First-principles data

Compound & Space group & System & Method & Density of states within about 0.4 eV of the Fermi energy [states/eV per atom] \\
\hline
Co3Si & P63/mmc & Ag substituting for Co, 1 in 18 & hybrid DFT (HSE06) & 0.444 \\